Simulation summary

| Compound | Space group | System | Method | Result |
|---|---|---|---|---|
| Cd2GeRh3 | Cmmm, No. 65 | (1 0 0) face | learned potential, on a structure that it relaxed and DFT didn't | CO adsorption energy from relaxation with a machine-learned potential -1.58 eV; CH3 adsorption energy from relaxation with a machine-learned potential 1.00 eV; adsorption energy difference E_ads(CO) − E_ads(CH3) from MLIP relaxations -2.58 eV |
| bismuth copper selenium oxide (BiCuOSe) | P4/nmm, No. 129 | (1 0 2) face | learned potential, on a structure that it relaxed and DFT didn't | CO adsorption energy from relaxation with a machine-learned potential -0.52 eV |
| PaTe2 | P-3m1 | (0001) surface | PET-MAD, on a structure that it relaxed and DFT didn't | CO adsorption energy from relaxation with a machine-learned potential -0.17 eV |